Task: estimate the HSE06 result for O interstitial near the interface of SiO2 on the (0001) and (000-1) faces of 4H-SiC, model 3 (0.7 Å into the amorphous SiO2 from interface 1, the Si face, (0001), of 4H-SiC against SiO2, bonded to 1 C + 1 Si at charge +2, bonded to 2 Si at charge -2) (remark: one site in one model).
Answer: M_tot (spin) for charge state +2 0.00 μ_B, d(O–C), shortest bond of the O atom, q = +2 1.257 Å and q_IAO(O), charge state +2 -0.37 e

Q: What does PBEsol on r²SCAN geometries give for the point defect Hf_Si in Ni2Si (dinickel silicide) in Pnma, No. 62 (rich limits set by the pure elements or spontaneous vacancies, ignoring other compounds) (remark: not checked against measurements)?
A: The dissolution energy of Hf from bulk Hf (Ni-rich) is -0.69 eV and the dissolution energy of Hf from bulk Hf (Si-rich) is 1.18 eV.

Task: estimate the HSE06 result for the point defect Pt_Zr in monoclinic zirconia (charge -3, spin 1/2, about C1 symmetry, nucleus: Pt with 4 O at 2.02 to 2.33 Å and 1 Zr at 2.79 Å, part of the defect and with the most spin) (remark: transition-metal guests' couplings missed their lab check; this charge is never the stable one; much of the isotropic part may be the PAW potential's error; the orbital term is left out, and may be large).
Answer: principal component of A(¹⁹⁵Pt) with the smallest absolute value 649 MHz, ¹⁹⁵Pt principal hyperfine coupling constant (second largest in magnitude) 1270 MHz, largest-magnitude principal value of the ¹⁹⁵Pt hyperfine tensor 1391 MHz and core-polarization contribution to the isotropic ¹⁹⁵Pt hyperfine coupling -1236 MHz

Q: What does HSE06 give for a near-interface N vacancy complexed with 2 F atoms at HfO2/GaN(0001) (1.5 Å into the GaN from interface 1, the Ga face, (0001), of GaN against HfO2) (remark: one site in one model)?
A: The M_tot (spin) for charge state 0 is 1 μ_B and the highest Hirshfeld atomic spin density, on Ga, q = 0 is 0.32 μ_B.